DFT results

According to r2SCAN+rVV10, SnMn2S6 (space group P-3m1) (on the lattice of TiMn2S6) (remark: without LO-TO splitting) has an ω_max(Γ) of 412 cm^-1.